IrYLa (#12) by r2SCAN → interband part of Im ε(ω) at a photon energy of 3 eV 14, interband part of Im ε(ω) at a photon energy of 5 eV 8.5
Cu2CoAs2O8 (#2) by r2SCAN+U → hole effective mass at 6° from the a axis 1.8 m_0, mh* (19° from b*) 4.9 m_0